- PtSTe [F-43m]: HSE06@PBE calculated band gap 1.04 eV
- rhombohedral Y3AlO6 [R3], +1.6% biaxial strain parallel to (0001), zero out-of-plane strain: HSE06@PBE calculated band gap 6.17 eV
- SrAgOF [P4/nmm]: WC calculated band gap 0.38 eV
- beta-Ge3N4 [P63/m], +2% biaxial strain in the (0001) plane: PBE0@PBE calculated band gap 3.36 eV